Calculated properties

F-covered monoclinic HfO2(-111), 18.3 F atoms/nm², top Hf atom (originally bonded to 6 F; already out on the surface, 6.3 Å from its lattice site) carrying 1 OCH3 (the surface has 1 F fewer), after surface restructuring, in a cell of 1.31 nm² by r2SCAN+rVV10 (remark: includes a rearrangement of the surface; the surface has many rebuilt forms, and lower ones may exist; the surface is metastable, as it has a lower form) -> atoms-in-molecules (AIM) Bader charge of Hf 2.84 e, sum of the Bader charges of the ligands -0.62 e, displacement of the Hf atom away from the surface -1.28 Å, d_min(Hf–surface) 2.08 Å, number of remaining Hf–surface bonds 3